Simulation summary

Calculations on BaPt3Zn2P2 in P-3m1 with DFT-r2SCAN (remark: the crystal is unstable) yield an energy to give off solid Zn of -3.17 eV per Zn atom.

Calculations on Mg3NiFe2Sc2Mo4O16 in P2/m with r2SCAN+U yield a shear modulus of 64 GPa and a Young's modulus of 171 GPa.

Calculations on ilmenite-type MgGeO3 in R-3 with derived from AFQMC on cohesion (with the RPA's size correction) yield a correlation contribution to the cohesive energy of 1.96 eV per atom.

Calculations on γ-CuI in F-43m with derived from VASP (r2SCAN) and from the RPA on formation and cohesion (on r2SCAN's orbitals) yield an excess of the RPA's formation energy over the functional's of -0.11 eV per atom.

With r2SCAN+rVV10, we obtain for TiCu4As2P2 in R-3m a magnetic moment of 0.00 μB/atom.

Calculations on TiMnRu2 in Fm-3m with DFT-r2SCAN yield a largest atomic moment of 3.56 μB, a magnetisation of 0.00 T, a size of the spin polarisation at Fermi level of 0.00 % and a lead of parallel spins over the best other order of -42.7 meV per magnetic atom.

Calculations on Th5CdAs2Se2 in R-3m with r2SCAN+rVV10 yield a formation energy of -1.30 eV/atom.

With r2SCAN+rVV10, we obtain for LaTm4OsTe4 in I4/mmm a density of 9.14 g/cm³, an energy above competing phases of 166 meV/atom and a states at Fermi level of 0.47 per eV per atom.

With r2SCAN+U+rVV10, we obtain for Fe14O19(OH)4·2H2O in C2 a formation energy of -1.51 eV/atom.

With DFT-r2SCAN, we obtain for Mn2RhSi in I-4m2 a bulk modulus of 147 GPa.

With r2SCAN+rVV10, we obtain for GdIBr in P63mc a density of 6.10 g/cm³, an energy above competing phases of 13 meV/atom and a cohesive energy of 4.15 eV/atom.

Calculations on LiCrO2 in R-3m with r2SCAN+U yield a formation energy of -2.37 eV/atom.

With r2SCAN+U, we obtain for Cu4SiO6 in I-42d a largest altermagnetic splitting of 0.78 eV, a mean altermagnetic splitting of 0.174 eV and a lead of the best altermagnetic order over the best other of 0.4 meV per magnetic atom.

With r2SCAN+U, we obtain for Ag2Fe2ZrO5 in P-1 a volume of 12.7 Å³/atom.

Calculations on Mg2CrO4 in Fd-3m with DFT-r2SCAN yield a bulk modulus of 173 GPa.

With r2SCAN+rVV10, we obtain for Cs5CuGaSb3 in R3m a volume of 47.7 Å³/atom.